the aqueous cleavage of the Ge-H bond of Ge(SiH3)F2-H (a cluster model of SiGe) by HF, 3 further explicit waters, etchant at 1 mol/L, associative path by r2SCAN-D4/SMD//B3LYP-D4 (remark: this method missed its lab check; ωB97M-V's barriers for Ge and SiGe are far above those from measured etch rates) → largest free energy barrier at 25 °C measured from the reactants or any preceding minimum 93.5 kJ mol⁻¹, log10 k (Eyring, per bond, k in s⁻¹, 25 °C, 1 M etchant) -3.6
the aqueous cleavage of the Si-N bond of SiF3-NHSiH3 (a cluster model of silicon nitride) by F⁻ with NH4⁺, 3 further explicit waters, etchant at 1 mol/L, its parts already together, associative path by LC-ωPBE-D3(BJ)/SMD//B3LYP-D4 (remark: this method missed its lab check; ωB97M-V's Si-N barriers are far below those from measured etch rates) → largest free energy barrier at 25 °C measured from the reactants or any preceding minimum 39.8 kJ mol⁻¹, lg(k/s⁻¹) per bond from Eyring theory at 25 °C and c(preassociated etchant) = 1 mol/L 5.8
the aqueous cleavage of the Si-F bond of Si(OH)3-F by water (helped by NH4⁺), 3 further explicit waters, etchant at 1 mol/L, associative path by DLPNO-CCSD(T)/CBS//B3LYP-D4 plus ωB97M-V/SMD solvation (remark: this method missed its lab check) → largest free energy barrier at 25 °C measured from the reactants or any preceding minimum 89.8 kJ mol⁻¹, log10 k (Eyring, per bond, k in s⁻¹, 25 °C, 1 M etchant) -2.9
the aqueous cleavage of the Si-Si bond of SiH2-SiH2 in the ring SiH2(SiH2)5 (a cluster model of amorphous silicon) by water, 3 further explicit waters, in pure water, an alternative to the lowest path found, direct path with no adduct by ωB97M-V/C-PCM//B3LYP-D4 (remark: this method missed its lab check; rough, as a constrained structure stands in for a saddle) → largest free energy barrier at 25 °C measured from the reactants or any preceding minimum 144.4 kJ mol⁻¹